Calculations on CuAg2RbTe2 (space group C2/m, #12) with harmonic phonons in HSE06 (as a correction to r2SCAN's) yield a lowest zone-center optical phonon frequency (HSE06, imaginary shown as negative) of 25 1/cm, a maximum HSE06 phonon frequency at Γ (no NAC) of 151 1/cm, a phonon ω_min over cell-doubling q (HSE06, < 0 if imaginary) of 13 1/cm, a largest imaginary phonon frequency (HSE06, given as negative, 0 if none) of 0 1/cm, a HSE06 maximum phonon frequency ω_max of 164 1/cm and a HSE06 mean phonon frequency ⟨ω⟩ of 83 1/cm.
Calculations on the Cr2Hf2C3(31-1) surface (space group C2/m, #12) with r2SCAN yield a r²SCAN adsorption energy of H of -1.048 eV.
Calculations on the CuAg2PTe4(001) surface (space group I-4, #82) with r2SCAN+rVV10 yield a surface energy γ of 0.5 J/m^2.
Calculations on the VNbP(210) surface (space group Pnma, #62) with r2SCAN (remark: on (210), next to Nb) yield a H2O dissociation barrier relative to the adsorbed molecule at the r2SCAN level of 0.65 eV and an ETS for H2O dissociation in r2SCAN of -0.152 eV.